Within r²SCAN, a GaSn<sub>3</sub>Zr<sub>5</sub>(11-20) slab [P6<sub>3</sub>/mcm, #193] is found to have a surface energy of 1.7 J/m2.
Rh<sub>3</sub>Ti<sub>2</sub> [I4/mmm, #139] was studied in r²SCAN, where its spread of the superconducting gap over the Fermi surface in r2SCAN, with any correction for spin-orbit coupling equals 90 %, its London penetration depth without defects in r2SCAN, with any correction for spin-orbit coupling equals 65 nm, its coherence length without defects in r2SCAN, with any correction for spin-orbit coupling equals 171 nm, its product of λ and the phonons' mean square energy in r2SCAN, with any correction for spin-orbit coupling equals 145 meV² and its logarithmic mean energy of the phonons that couple in r2SCAN, with any correction for spin-orbit coupling equals 11.5 meV.